compound & symmetry & system & method & result \\
\hline
TiFe₂NiO₆ & No. 146 & transition: Curie & r²SCAN+U fit to orders & mean-field Curie temperature by the fit to orders 280 K; Curie-Weiss temperature by the fit to orders -148 K; magnon bandwidth by the fit to orders 99 meV \\
FeNiMg₂O₄ & No. 74 & transition: Curie & r²SCAN+U fit to orders, mean field & mean-field Curie temperature by the fit to orders 100 K \\